First-principles data

r²SCAN on HSE06 geometries gives the niobium–tin complex (Nb_Hf–Sn_Hf) in m-HfO2 (charge -2, spin 1/2, about C1 symmetry, nucleus: Hf with 7 O at 2.04 to 2.25 Å, 3.54 Å from the atom with the most spin) a ∫(ρ↑ − ρ↓) dV over the atom's Voronoi cell of 0.003 electrons.
rev-vdW-DF2 predicts that the band of the O-H stretch of hydrogen-bonded OH bonded to two Zr (4 modes per cell) on hydroxylated (001) surface of monoclinic ZrO2 with 7.5 bridging OH groups per nm² (1.1 nm² supercell) (remark: such values missed their lab check in r2SCAN+rVV10) has an intensity-weighted ⟨ν̃_harm⟩ of 3367 cm⁻¹.
r2SCAN gives a vacant O site near the boundary between HfO2/SiO2 and a Si0.75Ge0.25(001) layer constrained to the in-plane Si lattice constant (at a depth of 0.9 Å in a-SiO2 from interface 1, its boundary with the upper Si0.75Ge0.25(001) surface) (remark: one site in one model; shallow levels aren't counted) a stable charge state q for E_F anywhere in the Si0.75Ge0.25 band gap of 0.00 e.
r2SCAN predicts that potassium interstitial in amorphous Y2Si2O7 (defect charge +1, ensemble average over cells) (remark: a learned potential made the glass) has a Bader net charge q_B of K at the initial site of the migration path of 0.85 e, a M_tot (initial state of migration) of 0.0 μB, a shortest interatomic distance to K in the initial state of migration of 2.51 angstrom and a strain energy of the amorphous host at the initial state of the hop of 0.31 eV.
PBEsol gives rock salt-type GaN:Be,Sn (4.17% Be, 4.17% Sn, relative to all cations) (zero external stress, random alloy modelled by one Ga44Be2Sn2N48 SQS) (remark: not checked against measurements) a unit-cell edge length a of 4.242 angstrom.
LAK on r²SCAN geometries gives an O atom (neighbours Zn at 1.87 Å (which has 3 O), Zn at 2.01 Å (4 O), Zn at 2.03 Å (3 O), Zn at 2.03 Å (5 O); 2.61 Å from the defect) at an O vacancy holding one H (charge +1; as H on metal; the missing O was bonded to 4 Zn; nearest metals Zn at 1.7 Å, Zn at 1.9 Å, Zn at 2.1 Å, Zn at 2.4 Å and Zn at 3.4 Å) in a-GaZnO (Ga:Zn = 1:2) (remark: such values missed their lab check; a learned potential made the glass) a C_Q (e²qQ/h) of ¹⁷O of -3.15 MHz and a η (EFG) of 0.61.
RPBE+D4 predicts that W substituting for Al at the coincidence interface of Al3Sc(111) with two sheets of graphene (1 solute per 0.87 nm², 3:16 surface-cell coincidence, twist 30°, graphene strain 1.8% and 1.8%) (remark: not checked against measurements; an idealized interface, with no sites tried inside the graphene) has a solute binding energy at the most stable site relative to a substitutional site in bulk Al3Sc, negative if bound of 0.14 eV.
r²SCAN+rVV10 gives the ligand transfer F* + PCl3 → Cl* + PFCl2, which hands Cl to a top Si atom (originally bonded to 3 O and 1 F) on alpha-cristobalite SiO2 (101) surface bearing 4.9 F per square nanometre (surface unit cell of 1.63 nm²) a chlorine-silicon distance in the transition-state geometry, for the bond that forms of 2.41 angstrom, a phosphorus-fluorine distance in the transition-state geometry, for the bond that forms of 2.04 angstrom, an interatomic P-Cl distance in the activated complex (bond cleaved by the reaction) of 2.59 angstrom, an interatomic F-Si distance in the activated complex (bond cleaved by the reaction) of 1.72 angstrom and a lower bound on the barrier's imaginary frequency along the reaction coordinate at the transition state of 109 cm⁻¹.